At the r²SCAN level, ZrHf4 (space group #166) shows a nearest neighbours (Hf–Hf) of 3.15 Å and a nearest neighbours (Zr–Zr) of 3.17 Å.
At the r²SCAN level, Ir4HfSc3 (space group #139) shows a width of hyperbolic range of 0.00 eV and a mean interband ε2 from 800 to 2500 nm of 27.
According to r2SCAN shifted to the HSE06 gap, Li4PdGeO6 (space group C2) has a refractive index at 589 nm (perpendicular to the ab plane) of 2.10, a refractive index at 589 nm (along b) of 2.30 and a refractive index at 589 nm (along a) of 2.30.
According to r²SCAN, PtMgTeO6 (space group #163) has a shear modulus of 74.4 GPa, a Young's modulus of 188 GPa, a Poisson ratio of 0.27, a density of 7.21 g/cm³, a hydrostatic bulk modulus of 122 GPa and a universal anisotropy index of 0.79.